Calculated properties

Compound; Space group; Theory; ρ [g/cm³]; ΔE vs. competing phases [meV per atom]; Cohesive energy Ec [eV/atom]; measured
Ga3AsSe3; No. 7; r²SCAN+rVV10; 5.13; 0; 3.52; -
moganite (SiO2); C2/c; DFT-r2SCAN; 2.63; -388; 6.47; "SiO2 (hexagonal): density 2650 kg/m³ (298 K); SiO2 (phase not stated): cohesive energy 445.8 kcal/mol (crystalline)"